Simulation summary

crystal & case & method & remark & result \\
\hline
Si0.5Ge0.5/Si(111) heterojunction with Ga on an interfacial Ge or Si site & 1.95×10¹⁴ cm⁻² & r2SCAN & the alloy is an ordered stand-in & ΔE vs. main interface site (Si site, Si interior) 0.26 eV; energy at the substitutional site in the sixth Si atomic layer relative to the main interface site 0.25 eV; dopant energy on the Si lattice site in the third Si atomic layer from the interface, relative to the primary interface site 0.23 eV; energy on the substitutional site in the first atomic layer of Si relative to the main interface site 0.13 eV; total energy with the impurity replacing Si in the first atomic layer of Si0.5Ge0.5 minus that with it at the main interface site 0.02 eV; relative energy (Ge site in the 2nd atomic layer of Si0.5Ge0.5 vs. main interface site) 0.03 eV \\
Li_i at the Ge/Si(110) heterointerface & 1.59×10¹⁴ cm⁻² & r2SCAN & - & energy of an interstitial in Si away from the interface, relative to the main interface site 0.06 eV; interfacial interstitial energy relative to the main interface site 0.00 eV; energy of an interstitial in Ge away from the interface, relative to the main interface site -0.01 eV \\
CoSi2(110)/Si(110) junction with La replacing Co at the interface & 1.59×10¹⁴ cm⁻² & HSE06 & another sort of site lies lower; the contact is strongly strained; a lone dopant may differ; an idealized interface; the same calculation in r2SCAN failed its lab check & energy on the substitutional site in the first atomic layer of Si relative to the main interface site -1.38 eV; site preference energy for Co substitution in the interface, measured from the main interface site 0.00 eV; substitutional impurity energy on the cobalt site in the bulk region of CoSi2, referenced to the principal interface site 2.58 eV \\
Ge substituting for Si at the Si(001)/SiO2 interface (dimer-containing model) & 1.69×10¹⁴ cm⁻² & r2SCAN & energies inside the oxide are probably several eV too high; an idealized interface; this method failed its lab check & substitutional impurity energy on the oxygen site in the bulk region of SiO2, referenced to the principal interface site 3.26 eV \\